Calculated properties

LaFCl2 (No. 194), +1.6% biaxial strain in (0001), no Poisson relaxation / HSE06+D3 (remark: doubtful: two programs disagree under rev-vdW-DF2) / calculated band gap 6.02 eV